{"formula": "AuCu3-type ThSn3", "xc": "rSCAN", "ΔH_f [eV atom⁻¹]": -0.42}
{"formula": "ordered Sc0.5In0.5N", "sg": "P4/mmm", "xc": "GGA-PBEsol", "ΔH_f [eV atom⁻¹]": -0.88}
{"formula": "α-GeSe", "xc": "rev-vdW-DF2", "ΔH_f [eV atom⁻¹]": -0.25, "experiment": "formation enthalpy = -50.3 kJ/mol (298.15 K)"}
{"formula": "Mg2CdWSe6", "sg": "Imm2", "xc": "optB88-vdW", "remark": "doubtful: it includes the strain energy of another functional's geometry", "ΔH_f [eV atom⁻¹]": -0.44}
{"formula": "Cr3Si", "sg": "Pm-3n", "xc": "GGA-PBEsol", "ΔH_f [eV atom⁻¹]": -0.40, "experiment": "formation enthalpy = -138.1 kJ/mol (A15)"}
{"formula": "ordered InGa0.5Al0.5S3", "sg": "R3", "case": "R3 order with 12% unlike pairs", "xc": "PW91", "remark": "doubtful: it includes the strain energy of another functional's geometry", "ΔH_f [eV atom⁻¹]": -0.69}
{"formula": "CuAu-type CuInSe2", "xc": "r²SCAN", "ΔH_f [eV atom⁻¹]": -0.56, "experiment": "CuInSe2 (I-42d): formation enthalpy = -200 kJ/mol"}
{"formula": "Cu1 Gd1 La1 O4", "sg": "Cmcm", "xc": "SevenNet-l3i5 (machine-learned potential)", "ΔH_f [eV atom⁻¹]": -2.64}